SevenNet-l3i5 (machine-learned potential) gives ScNi<sub>6</sub>Zn (P-6m2) a formation energy of -0.26 eV/atom.
DFT (PBEsol) gives Fe<sub>6</sub>InSb (P4/mmm) a formation energy of 0.14 eV/atom.